Task: estimate the DFT (r2SCAN) result for SnCSi (Imm2) (biaxial ε∥ = +1.2%, (001) plane).
Answer: lowest optical phonon at the zone centre (negative if imaginary) 92.86 cm⁻¹

Task: estimate the DFT (PBEsol) result for BaGa4Si3 (P4/mmm).
Answer: formation energy -0.2 eV per atom